Calculated properties

Within DFT-r2SCAN, the complex formed by a hydrogen interstitial and a magnesium substitutional on gallium in ZB GaAs (charge 0, Cs symmetry, atom: the defect's H, with 1 As and 1 Mg as neighbours) (remark: the cell may be too small) is found to have a bond angle θ(As-H-Mg) of 146 deg.